DFT results

Calculations on ordered Hf₀.₇₅Ti₀.₂₅RhSi [Pm] with DFT-r2SCAN yield a formation enthalpy of -1.1 eV atom⁻¹.
Calculations on AgF₂H [R-3m] with DFT (LDA) (remark: doubtful) yield a hole effective mass (harmonic mean over directions) of 4.583 m₀.